Computed values

Calculations on a neutral Sb-on-Al antisite in In3AlAs2Sb2 in Amm2 (32-atom cell) with HSE06 yield a computed widest DOS gap near the Fermi level E_F of 0.396 eV and a computed energy separation between the highest filled and lowest empty states of 0.396 eV.